DFT results

With r²SCAN+SOC, we obtain for the point defect V_{Te}⁰ in Sc₆PtTe₂ (P31m, #157) (27-atom supercell) a density of electronic states g(E) within roughly 0.4 eV on either side of the Fermi level of 1.042 states/eV per atom.

Calculations on the (110) surface of Zr4TiZn5 (P4/mmm) (9.2 Å film) with r²SCAN+D3(BJ)-ATM yield a calculated energy band gap of 0.00 eV.

Calculations on Au₄Ag₅In (C2/m, #12) with HSE06 yield a calculated energy band gap of 0.00 eV.

Calculations on NbRh8 (I4/mmm) with MACE-MPA-0 (machine-learned potential) yield a second-order elastic constant C44 of 163.5 GPa, a Poisson's ratio from the Hill-averaged bulk and shear moduli of 0.293, a longitudinal sound speed in the polycrystalline material of 6.149 km s⁻¹, a transverse sound velocity vt of the polycrystalline aggregate of 3.328 km s⁻¹ and a Debye temperature derived from elastic moduli of 453.0 K.

With PBEsol, we obtain for Fr2NaInF6 (Fm-3m) a polycrystalline shear modulus in the Voigt-Reuss-Hill approximation of 17.91 GPa, a polycrystalline Young's modulus (Hill) of 46.16 GPa, a second-order elastic constant C11 of 54.47 GPa, a second-order elastic constant C12 of 27.31 GPa and a second-order elastic constant C44 of 21.56 GPa.

Calculations on the point defect Th_{K}⁰ (4-fold site) in K₄ThO₄ (C2/m, #12) (27-atom supercell) with PBEsol (remark: doubtful: the cell isn't fully relaxed) yield a net spin magnetic moment per cell of 1 μB and a largest local magnetic moment (spin contribution) of 0.018 μB.

Calculations on a neutral Nb interstitial in monoclinic FeNbO4 (P2/c) (24-atom cell) with PBEsol (remark: doubtful: a label or description may not fit the structure that was computed) yield a net spin magnetic moment per cell of 15 μB.

Calculations on the point defect Fe_{Ga} (site 2 of 2) in Ga₂Al₃BN₆ (R3, #146) (1/8 substitution) with PBEsol yield a net spin magnetic moment per cell of 5 μB and a largest local magnetic moment (spin contribution) of 3.478 μB.

With r2SCAN, we obtain for the point defect As_{Si} (5-fold site) in YIrSi₃ (I4mm, #107) (1/15 substitution) a density of electronic states g(E) within roughly 0.4 eV on either side of the Fermi level of 0.277 states/eV per atom.

With r2SCAN, we obtain for SrCaGe (100) (P4/nmm, #129) (d_slab = 7.3 Å) a WF of 2.92 eV.

With r2SCAN, we obtain for LaNiGa₃ (100) (I4̄m2, #119) (d_slab = 6.3 Å) a WF of 3.63 eV.

With HSE06, we obtain for BaPd₂Ga (101̄0) (P6₃/mmc, #194) (d_slab = 7.6 Å) (remark: doubtful: it includes the strain energy of another functional's geometry) an E_surf of 0.96 J/m^2.

Calculations on SrMg11Ni (P-1) with r2SCAN yield a cell parameter a of 5.688 Å, a lattice parameter b of 7.755 Å and a c-axis length of 7.762 Å.

With r²SCAN+SOC, we obtain for the point defect V_{Rh}⁰ (site 2 of 4) in Ti₂IrRh₉ (P4/mmm, #123) (48-atom supercell) a density of electronic states g(E) within roughly 0.4 eV on either side of the Fermi level of 0.907 states/eV per atom.

With PBEsol, we obtain for ScNbB3 (Cmcm) a density of electronic states g(E) within roughly 0.4 eV on either side of the Fermi level of 0.290 states/eV per atom.

With PBEsol, we obtain for the point defect Au_{Rh} (14-fold site) in Rh₃Ga₄ (R3̄m, #166) (1/12 substitution) a density of electronic states g(E) within roughly 0.4 eV on either side of the Fermi level of 0.396 states/eV per atom.

Calculations on the point defect Au_{Cd} in CdSiP₂ chalcopyrite (1/10 substitution) with r2SCAN yield a calculated largest spacing between adjacent energy levels near the Fermi level of 1.137 eV and a calculated occupied-unoccupied gap of 0.000 eV. In experiments on undoped CdSiP2 (I-42d), the band gap is 2.2 eV.

With r2SCAN, we obtain for HfMoGe (P31m, #157) a cell parameter a of 7.141 Å and a c-axis length of 3.482 Å.

Calculations on SrAuAs (112̄0) (P6₃/mmc, #194) (d_slab = 6.7 Å) with HISS yield a calculated energy band gap of 0.45 eV.

With PBEsol, we obtain for Zn₃Cd₂HgTe₆ (Cm, #8) a CBM effective mass of 0.05 m₀.

With r2SCAN, we obtain for Ti₂NbCN₂ (100) (I4mm, #107) (d_slab = 9.1 Å) an E_surf of 3.04 J/m^2.

With HSE03, we obtain for CdInPS (112̄0) (R3m, #160) (d_slab = 6.2 Å) a calculated energy band gap of 2.02 eV.

With r2SCAN, we obtain for the (100) surface of SrZnGa2Sn (Imm2) (6.7 Å film) an E_surf of 0.67 J/m^2.

Calculations on the point defect Cl_{F} in FrRhF₆ (R3̄, #148) (1/18 substitution) with r2SCAN yield a substitution energy E_sub of 1.57 eV.